Compound & Space group & System & Theory & Remark & Result \\
\hline
Ta$_2$Si & I4/mcm, No. 140 & - & LDA & - & D(E) averaged from about 0.2 eV below to about 0.2 eV above E$_F$ 0.582 states/eV per atom \\
ordered AlTe$_{0.25}$Se$_{0.5}$S$_{0.25}$ & P3m1, No. 156 & - & PBE+D3 & - & volume per atom 25.8 A^3/atom \\
BaSn$_2$PAs & P4mm, No. 99 & - & r²SCAN & - & volume per atom 34.1 A^3/atom \\
YAlS$_3$ & Pm-3m, No. 221 & at 2.5 GPa & GGA-PBEsol & - & volume per atom 18.7 A^3/atom \\
CuGaBr$_4$ & C2/m, No. 12 & +0.5% uniaxial strain along [010] & LDA & - & calculated band gap 0.24 eV \\
MoRu & P4/mmm, No. 123 & - & revPBE & - & D(E) averaged from about 0.2 eV below to about 0.2 eV above E$_F$ 1.027 states/eV per atom; mean carrier speed at the Fermi energy 6.216 10⁵ m/s \\
half-Heusler HfNiSi & - & -2.25% biaxial strain in the (001) plane & GGA-PBE & - & D$_{calc}$ 9.370 g/cc; mean distance to the closest neighbouring atom 2.482 Å; smallest first-neighbour distance of hafnium 2.482 Å; distance from Hf to its farthest first-shell neighbor 2.482 Å; strain along the (001) plane normal 1.751 % \\
AuCu$_5$I$_6$ & P3m1, No. 156 & - & GGA-PBEsol & - & volume per atom 27.6 A^3/atom \\
In3GaO6 & R3 & +1% biaxial strain in the (0001) plane & r²SCAN & - & effective mass of electrons 0.19 m0 \\
WNbCSi & R3m & - & PET-OMAD-S (machine-learned potential) & - & softest optical mode frequency at q = 0 (negative if unstable) 124.1 1/cm \\
TaNb2VO10 & Pm & +1% uniaxial strain along [010] & r²SCAN & - & calculated band gap 1.75 eV \\
Sn$_2$BiPCl$_2$ & - & freestanding sheet & r²SCAN & doubtful & ionisation energy 4.75 eV \\
AlB2-type LuB2 & P6/mmm & -0.5% biaxial strain in the (0001) plane & r²SCAN & - & strain along the (0001) plane normal 0.189 % \\
PbTi2SnO6 & P4/mmm & at 4.5 GPa & GGA-PBEsol & - & volume per atom 11.7 A^3/atom \\
Ga$_3$AsP$_2$O$_{12}$ & C2, No. 5 & +1.6% biaxial strain in the (001) plane & r²SCAN & - & calculated band gap 4.50 eV \\
ordered PdSe$_{0.5}$Te$_{0.5}$ & P-6m2, No. 187 & -1% biaxial strain in the (0001) plane & GGA-PBE & - & lattice constant a 4.021 Å; length of lattice vector c 5.789 Å; D$_{calc}$ 8.593 g/cc; mean distance to the closest neighbouring atom 2.729 Å; smallest first-neighbour distance of palladium 2.722 Å; distance from Pd to its farthest first-shell neighbor 2.947 Å \\